Simulation summary

crystal	space group	case	theory	remark	result	observed
interstitial Cl inside the layer of free-standing monolayer BiOCl	-	-	rev-vdW-DF2	the same atoms are lower as another defect; such values missed their lab check	E(2+/1+) - E_VBM -0.21 eV; E_CBM - E(2+/1+) 2.96 eV; (+2/+1) transition level referenced to vacuum -7.87 eV; E(1+/0) - E_VBM 2.17 eV; E_CBM - E(1+/0) 0.59 eV; (+1/0) transition level referenced to vacuum -5.49 eV	-
surface step SiI* + H* → HI* + Si* over Si-terminated Mo3Si(110)	-	-	RPBE//rev-vdW-DF2	the path may rise further; only an estimate, as no saddle converged	E_a relative to separately adsorbed reactants 1.58 eV	-
Ir(111), with a quarter layer of O in fcc hollows (2×2)	-	Br atom (bonded to Br) of intact adsorbed Br2, coverage 0.98 per nm²	RPBE ΔSCF on r²SCAN+rVV10 geometries	not checked against measurements; at best metastable, as a reacted form is lower	Br 3d5/2 XPS BE shift (ref. Br bonded to Br in Br2 gas, adsorbate-free surface WF added) -4.97 eV	-
dissociative electron attachment to gas-phase SF5Cl yielding F⁻ and SF4Cl	-	-	CCSD(T)//ωB97X-D3(BJ)	not checked against measurements	0 K thermochemical threshold energy 0.68 eV	-
Zn-doped wurtzite BeO with Zn on 50% of cation sites	-	fully relaxed, single Be24Zn24O48 SQS, single domain	DFT (LDA)	not checked against measurements	d33 piezoelectric coefficient 5.8 pm/V; d31 piezoelectric coefficient -2.8 pm/V; d15 piezoelectric coefficient -4.7 pm/V; effective piezoelectric coefficient d33,f of a clamped film along c 3.65 pm/V	-
polar orthorhombic (Pca21) ZrO2 with Ti on 6.25% of the cation sites	-	(111) film at +2% biaxial strain, one quasi-random Zr30Ti2O64 cell, single domain, axis 1 the long one and 3 along the polarization as counted from fluorite	DFT (LDA)	not checked against measurements	piezoelectric constant e33 -2.15 C m⁻²; piezoelectric constant e31 -2.74 C m⁻²; piezoelectric constant e32 -2.47 C m⁻²; piezoelectric constant e15 -0.51 C m⁻²; piezoelectric constant e24 0.76 C m⁻²	-
Si0.5Ge0.5(100)(2×1) at 1 ML H coverage (one H on each dimer atom)	-	reaction Ge-H* + SiH3Me → Ge-SiH2Me* + H2 (SiH3Me = methylsilane), at a gas pressure of 10 Pa, in a 1.22 nm² simulation cell	transition-state theory on HSE06-D3(BJ)//r²SCAN+rVV10	r2SCAN+rVV10 missed its lab check on sticking probabilities; one random arrangement of the alloy	log10 of the site-normalized net reaction rate in s⁻¹ at 150 °C, with competing channels neglected -17.9; log10 of the site-normalized net reaction rate in s⁻¹ at 250 °C, with competing channels neglected -14.1; log10 of the site-normalized net reaction rate in s⁻¹ at 350 °C, with competing channels neglected -11.5; log10 of the site-normalized net reaction rate in s⁻¹ at 450 °C, with competing channels neglected -9.6	-
α-quartz silicon dioxide	P3221, no. 154	Re_Si, charge -1, spin 2, about C2 symmetry, nucleus: Si with 4 O at 1.58 to 1.63 Å, 3.18 Å from the atom with the most spin, mean of 2 alike	PBEsol on HSE06 geometries	the ground state is unsure; the isotropic part lacks core polarization	Fermi-contact hyperfine coupling a for silicon-29 -8.35 MHz; anisotropic ²⁹Si hyperfine constant b (A∥ = a + 2b) -0.73 MHz	-
wz-CoO(0001) with 5.7 bridging OH nm⁻², as a model of the native oxide on cobalt	-	tetrakis(dimethylamido)hafnium adsorbed on a full inhibitor layer of aniline (bound by aniline + OH* → C6H6N* + H2O; 3.6 per nm²), A = 1.40 nm² per cell	transition-state theory on r²SCAN+rVV10	not checked against measurements; with estimated vibrations	Arrhenius activation energy of molecular desorption at 250 °C 0.70 eV; base-10 logarithm of the Arrhenius A factor for non-dissociative desorption in s⁻¹ at 250 °C 19.1; lg(k_des/s⁻¹), molecular desorption, T = 150 °C 10.7; lg(k_des/s⁻¹), molecular desorption, T = 250 °C 12.4	-
diamond cubic silicon	Fd-3m, no. 227	N_Si, total magnetic moment 0 μB for q = +1 and 1 μB for q = 0	HISS	this method missed its lab check	E(1+/0) - E_VBM 0.53 eV; E_CBM - E(1+/0) 0.90 eV	Si (Fd-3m): defect level below the conduction band 0.33 eV (for N, donor, off-center substitutional site), defect level below the conduction band 45 meV, or 0.045 eV (for N, donor, 1s(A1) ground state)
gallium antimonide-I	-	Sn_Ga	r²SCAN+rVV10 with HSE06 band edges	this method missed its lab check	max. stable charge state q 1 e; lowest charge state that is stable 0.00 e	-
gas-phase dissociative ionization e⁻ + AlBr3(py) → AlBr3 + pyridine⁺ + 2 e⁻	-	py: pyridine	r²SCAN-D4//ωB97X-D3(BJ)	not checked against measurements	0 K thermochemical threshold energy 10.53 eV	-
amorphous In-Ga oxide (In:Ga = 3:1)	-	In atom (bonded to 5 O at 2.08 to 2.55 Å), defect-free, quenched sample 1	r²SCAN with semicore states	such values missed their lab check, which had only other elements; a learned potential made the glass	C_Q (e²qQ/h) of ¹¹⁵In -311 MHz	-
pristine Mo(110)	-	reaction Hf(NMe2)4 → Hf(NMe2)3* + NMe2* (Hf(NMe2)4 = tetrakis(dimethylamido)hafnium) at a full inhibitor layer of butylphosphonic acid (bound by BuPO3H2 → PC4H10O3* + ½ H2; 5.9 per nm²), at a gas pressure of 10 Pa, in a 1.54 nm² simulation cell	transition-state theory on rev-vdW-DF2//r²SCAN+rVV10	not checked against measurements; a structure isn't fully relaxed; a surface atom is drawn up, over an unknown barrier; an inhibitor lifts off the surface, over an unknown barrier; from a constrained structure, not a true saddle; includes a rearrangement of the surface; its electronic state is in doubt; the final products' energy is unknown; the inhibitors move aside, over an unknown barrier; the top may be a constrained point on the way into the layer; with estimated vibrations	log10 of the site-normalized net reaction rate in s⁻¹ at 150 °C, with competing channels neglected -75.7; log10 of the site-normalized net reaction rate in s⁻¹ at 250 °C, with competing channels neglected -62.4; log10 of the site-normalized net reaction rate in s⁻¹ at 350 °C, with competing channels neglected -53.4	-
Σ97 (5 5 12)[1-10] symmetric tilt grain boundary in bcc W	-	-	DFT (r2SCAN)	not checked against measurements	Griffith work of fracture to the crystal's plain, relaxed surfaces 5.61 J/m^2; work of separation of the perfect crystal along the grain boundary planes 7.76 J/m^2	-
a-In-Zn-O (cation ratio In:Zn = 1:3)	-	O atom (bonded to 2 In and 2 Zn; 3.42 Å from the defect) at interstitial H (charge +1; as a hydroxyl; nearest metals Zn at 2.3 Å, In at 2.7 Å, Zn at 2.7 Å, Zn at 2.8 Å and In at 2.8 Å)	DFT (r2SCAN)	not checked against measurements; a learned potential made the glass; without the cell's charged background, about 0.2 eV higher per unit of positive charge; with the core hole its sign may differ	initial-state O 1s core-level binding energy shift relative to the O average in the defect-free film 0.12 eV; O 1s binding energy shift without final-state effects, relative to the same atom in the absence of the defect -0.01 eV	-
gas-phase reaction CuCp(C2H4) → CuCp + C2H4	-	-	r²SCAN-D4//PBE0-D3(BJ)	this method missed its lab check	BDE_298 219.2 kJ mol⁻¹	-
Nb vacancy on Al/Nb-terminated D022 Al3Nb(112)	-	bulk-truncated surface	RPBE + transition-state theory with r²SCAN vibrations	the same calculation in r2SCAN missed its lab check on pure metals' adatoms; a lower path may exist; uses lower magnetic states in which it wasn't relaxed; an unusually large prefactor, for which the harmonic approximation is untested	log10 D_defect (cm²/s) at 300 °C, ∥ [11-1] -42.1; base-10 logarithm of the surface mass-transport coefficient δD in cm³ s⁻¹ in the [11-1] direction at 100 °C, stoichiometric material -78.1; base-10 logarithm of the surface mass-transport coefficient δD in cm³ s⁻¹ in the [11-1] direction at 300 °C, stoichiometric material -53.3; base-10 logarithm of the surface mass-transport coefficient δD in cm³ s⁻¹ in the [11-1] direction at 400 °C, stoichiometric material -46.4	-
ligand-exchange pathway from RuCl2(CO)3 + AlH3 to RuHCl(CO)3 + AlH2Cl in the gas phase	-	-	CCSD(T)//ωB97X-D3(BJ)	not checked against measurements	298 K reaction enthalpy -157.0 kJ mol⁻¹	-
am-TiB2	-	non-spin-polarized DFT	DFT (r2SCAN)	not checked against measurements; a learned potential made the glass	mass per unit volume 4.17 g/cm3; density of states at the Fermi level 0.28 states/(eV atom)	-
[MoO2(H2PO4)2(H2O)2]⁰(aq)	-	distorted octahedral, singlet, ligand bound by 2 phosphoryl O, protonated at phosphoryl O ×4; ligand, in any protonation state: phosphate	ωB97M-V/SMD//B3LYP-D4 with no outer waters	-	highest occupied molecular orbital (HOMO) energy -11.290 eV; E_LUMO (possibly a diffuse state) -0.545 eV; continuum solvation energy -203.0 kJ mol⁻¹; total dipole μ_tot 16.90 D	-
a shorted capacitor of wurtzite Al0.67Sc0.33N (0001) between Al(111) electrodes	-	8 cation planes thick, ordered alloy with zigzag chains of the rarer cation, fcc Al strained to fit the film, abrupt single-domain model, with 1/3 H added for each outermost cation at its top interface, polarized away from the top interface, at the interface that the polarization points away from	r²SCAN+rVV10	not checked against measurements; an electrode reconstructed	largest outward offset of the film's N from its terminal cation layer 0.57 angstrom	-
CHC adsorbed on Ni-terminated δ-Ni2Si(100) (axes b < a < c)	-	in-plane cell area 1.05 nm²	rev-vdW-DF2	-	φ (coverage 6.7 nm⁻²) 3.88 eV; adsorbate Bader charge, averaged over the adlayer, at 6.7 adsorbates/nm² -1.00 e; φ (coverage 7.6 nm⁻²) 3.70 eV; adsorbate Bader charge, averaged over the adlayer, at 7.6 adsorbates/nm² -1.11 e	-
gas-phase dissociation Zn(NHtBu) → Zn + NHtBu	-	-	ωB97M-V//ωB97X-D3(BJ)	not checked against measurements	bond dissociation energy at 0 K 0.73 eV	-
amorphous Ga-Zn oxide (Ga:Zn = 5:1)	-	Ga atom (bonded to 5 O; 2.56 Å from the defect) at interstitial H (charge +1; as a hydroxyl; nearest metals Ga at 2.5 Å, Ga at 2.5 Å, Zn at 2.5 Å, Zn at 2.5 Å and Ga at 2.6 Å)	HSE06 on r²SCAN geometries	such values missed their lab check; a learned potential made the glass; includes a lasting rearrangement of the glass	⁷¹Ga quadrupolar coupling constant C_Q -18.5 MHz	-
amorphous InGaZnO4 with a low mass density of 5.53 g cm⁻³	-	O atom (bonded to 3 In and 1 Zn; 2.66 Å from the defect) at an O vacancy (charge 0; the missing O was bonded to 3 In; nearest metals In at 1.8 Å, In at 2.3 Å, In at 2.3 Å, Ga at 3.6 Å and Zn at 3.6 Å)	DFT (r2SCAN)	not checked against measurements; a learned potential made the glass; with the core hole its sign may differ	initial-state O 1s core-level binding energy shift relative to the O average in the defect-free film -0.16 eV; O 1s binding energy shift without final-state effects, relative to the same atom in the absence of the defect 0.13 eV	-
reaction Ru(C6H6)(chd)(g) + 6 N2H4(g) → Ru(s) + 12 HCN(g) + 13 H2(g)	-	chd: 1,3-cyclohexadiene	r²SCAN+rVV10//rev-vdW-DF2	this method missed its lab check, putting depositions too far uphill	reaction energy (electronic) 15.31 eV; thermodynamic driving force as ΔG of reaction at 200 °C, each gas at 1 bar -0.59 eV; thermodynamic driving force as ΔG of reaction at 300 °C, each gas at 1 bar -3.15 eV; thermodynamic driving force as ΔG of reaction at 400 °C, each gas at 1 bar -5.74 eV	-
hydrogen interstitial (H_i) in amorphous In-Ga oxide with In:Ga = 2:1	-	sample #4 (180 atoms), Fermi level at the CBM, relative to ½H2	DFT (r2SCAN)	a learned potential made the glass; not checked against measurements	formation energy of the energetically most favourable site, charge +1 -1.35 eV; ΔE_f(q = -1) at the lowest-energy site, with q = -1 limited to the hydride 0.80 eV	-
t-phase ZrO2 (P42/nmc) with 12.5% Tm (cation-site basis) and 3.12% compensating O vacancies (O-site basis)	-	fully relaxed, single Zr28Tm4O62 SQS	hybrid DFT (HSE06)	not checked against measurements	shortest lattice parameter of the pseudocubic cell 5.112 angstrom; b_pc (a_pc ≤ b_pc ≤ c_pc) 5.118 angstrom; length of the longest pseudocubic cell edge 5.155 angstrom	-
wet-chemical oxidation of silicon by an aqueous HF/H2O2 mixture as modeled at the Si-Si bond of the Si(SiH3)(OH)2-SiH3 cluster	-	3 further explicit waters, etchant at 1 mol/L, its parts already together, an alternative to the lowest path found, multistep oxidation	ωB97M-V/SMD//B3LYP-D4	this method missed its lab check	Gibbs free energy of activation ΔG‡ at 25 °C for the greatest climb from the reactants or any previously reached minimum 90.0 kJ mol⁻¹	-
α-Al2O3	R-3c	Au on Al's site, charge -2, atom: O with 3 Al at 1.78 to 1.86 Å, 1 Au at 2.09 Å and 1 O at 2.30 Å, 2.1 Å from the defect	r²SCAN ΔSCF	such values missed their lab check	O 1s BE shift vs. pristine crystal -1.46 eV; initial-state component of the oxygen 1s XPS chemical shift, referenced to the defect-free host -1.18 eV; ΔE_B(O 1s) due to final-state effects (vs. the pristine host) -0.28 eV	-
In-Ga-Zn oxide (amorphous, 1:1:4 metal atomic ratio)	-	O vacancy (charge +1; the missing O was bonded to 1 In, 1 Ga and 1 Zn; nearest metals Ga at 1.7 Å, In at 2.1 Å, Zn at 2.4 Å, In at 3.5 Å and In at 3.5 Å)	LAK on r²SCAN geometries	not checked against measurements; a learned potential made the glass; it may ionize in a larger cell; this form is never the stable one in HSE06	second-moment width √M_2 of the full In, Ga and H ESR hyperfine envelope 88.3 mT; second-moment width √M_2 of the full In, Ga and H ESR hyperfine envelope omitting the nucleus with the largest share of M_2 53.0 mT; participation ratio P of the spin distribution (~160-atom cell, whole cell = 1) 0.053	-